1T-hafnium(IV) selenide (P-3m1), shear strain of +2.4% between the [11-20] and [0001] directions by PBE+D3(BJ) (remark: doubtful: the gap is so narrow that the bands may be inverted) -> harmonic mean of the directional hole effective masses 0.334 m_0